Computed values

At the r2SCAN+rVV10 level, K2Se3 [Aea2] shows an enthalpy of formation of -0.9 eV/atom.